Within vdW-DF2, Sc2IrNi2Pt (No. 15) is found to have a computed band-gap energy of 0.00 eV.
Hg6S5Se (No. 157) (lattice parameters set to Cd6S5Se values) was studied in B3PW91, where its computed band-gap energy equals 0.73 eV.
Ge5SSe2Te2 (R-3m) (at 4 GPa) was studied in r²SCAN, where its computed band-gap energy equals 0.00 eV.
Experiment gives unstrained MgSe (zincblende, F-43m) a band gap of 4.0 eV. Within HSE, zinc-blende MgSe (F-43m) (-3% biaxial strain in the (001) plane) is found to have a computed band-gap energy of 3.65 eV.
Within GGA-PBEsol, VMnCoNi (No. 47) (remark: doubtful) is found to have a computed band-gap energy of 0.00 eV.
CrGe2 (No. 180) was studied in PBEsol+DMFT, where its computed band-gap energy equals 0.00 eV.
Within GGA-PBEsol, CsCl-type ThBi is found to have a computed band-gap energy of 0.00 eV.
CoGa2O6 (No. 58) (ISPIN = 1) was studied in r²SCAN, where its computed band-gap energy equals 0.00 eV.
Y3ScAl4O12 (No. 6) was studied in r2SCAN+D3(BJ), where its computed band-gap energy equals 5.21 eV.
Within GW (G0W0@HSE06), BaPbAl4Se4Te4 (No. 21) (lattice parameters set to BaCaAl4Se4Te4 values) is found to have a computed band-gap energy of 2.73 eV.
NbW3S7Te (No. 156) was studied in HSE06+D3(BJ), where its computed band-gap energy equals 0.00 eV.
Within PBEsol+DMFT, ReCo2Si (No. 225) is found to have a computed band-gap energy of 0.00 eV.